DFT results

Ca3Ga2Hf2SiO12 [I4_1/acd]
functional: HSE
calculated min. direct gap: 5.77 eV

NiAlCrGeO6 [R3]
functional: r2SCAN+U
calculated min. direct gap: 3.70 eV

NaCoTiO4 [P21/m]
functional: HSE
calculated min. direct gap: 4.24 eV

PdTiO3 [R-3]
functional: r2SCAN+U
calculated min. direct gap: 1.18 eV

Tl3Y3WO12 [R3]
functional: HSE
calculated min. direct gap: 3.48 eV

Si2As2O7 [P-1]
functional: HSE
calculated min. direct gap: 5.45 eV

K2PdSe2 [Cmc2_1]
functional: HSE
calculated min. direct gap: 2.36 eV
calculated SOC-corrected band gap: 2.01 eV

BeAl2SiO6 [C2]
functional: HSE
calculated min. direct gap: 7.01 eV